1. In4AlP4Sb in Imm2: DFT (r2SCAN) a 4.202 Å, cell length b 4.203 Å, lattice parameter c 29.72 Å, crystallographic density D$_x$ 4.631 g/cm3, ⟨d$_{NN}$⟩ 2.544 Å
2. rhombohedral ordered Zn$_{0.2}$Cd$_{0.8}$S$_{0.4}$Se$_{0.6}$ in R3m, no. 160, (0001) in-plane biaxial strain of +1%: hybrid DFT (HSE06) a 4.239 Å, lattice parameter c 51.51 Å, crystallographic density D$_x$ 5.071 g/cm3, ⟨d$_{NN}$⟩ 2.555 Å, shortest center-to-vertex distance in the Cd coordination polyhedron 2.542 Å, longest Cd–X distance (X = first-shell neighbor) 2.654 Å